Computed values

barium lanthanum titanium oxide BaLaTi2O6 in P4/mmm
functional: PBE
formation energy: -3.17 eV/atom

VRe2 in I4/mmm
functional: PBE
formation energy: -0.18 eV/atom

AgBa2IO6 in R-3
functional: HSEsol
formation energy: -1.58 eV/atom

Ir2BaGeAs in I4mm
functional: r2SCAN
formation energy: -0.74 eV/atom

(NS2F4)(BrF2) in P1
functional: rev-vdW-DF2
formation energy: -1.05 eV/atom

Y3RhTe4 in R3m
functional: r²SCAN+rVV10
formation energy: -1.45 eV/atom

yttrium iridium boride YIr4B4 in P4_2/nmc
functional: PBE
formation energy: -0.50 eV/atom

niobium iridium boride Nb2IrB2 in Cmmm, no spin
functional: PBE
formation energy: -0.69 eV/atom

Y2Te3 in R-3m, no spin
functional: r²SCAN+rVV10
formation energy: -1.61 eV/atom

HgCsAsS4 in I-4
functional: r²SCAN+rVV10
formation energy: -0.49 eV/atom

CdZn3Te4 in P-4m2
functional: r2SCAN
formation energy: -0.56 eV/atom

intermetallic YMnIn in P6_3/mmc
functional: r2SCAN
formation energy: -0.38 eV/atom

lanthanum aluminum oxide La3AlO6 in Cmc2_1
functional: HSE06
formation energy: -3.47 eV/atom

Na8Sr3MgNi4F24 in P1
functional: r2SCAN
formation energy: -3.10 eV/atom

NaFeS2 in R-3m
functional: r2SCAN
formation energy: -0.83 eV/atom

CsNiICl2 in P4/mmm
functional: r²SCAN+U+rVV10
formation energy: -1.23 eV/atom